DFT results

Within LDA+U, Ba$_{2}$In$_{3}$GaO$_{8}$ [P3] is found to have a conduction-band effective mass of 0.29 m₀. Within r2SCAN, MgHg$_{2}$Se$_{3}$ [Cc] is found to have a conduction-band effective mass of 0.07 m₀. Within LDA, ZrSn$_{2}$S$_{4}$Se$_{2}$ [Cm] (+2.4% uniaxial deformation along [010]) is found to have a conduction-band effective mass of 0.74 m₀. C$_{18}$H$_{12}$As$_{4}$ [P-1] was studied in rVV10 (remark: doubtful: the cells may differ in a second way, such as a distortion that only some of them made, so their differences needn't come from the stated change), where its conduction-band effective mass equals 0.76 m₀.